Calculated properties

## ordered Ge0.5Si0.5O2 (space group Cmmm), biaxial ε∥ = +1.6%, (001) plane
PBE results
a-axis lattice constant: 6.224 Å
b-axis length: 6.301 Å
lattice parameter c: 2.777 Å
density: 5.023 g/cc
average nearest-neighbor distance: 1.834 Å
min. Ge–1NN distance: 1.870 Å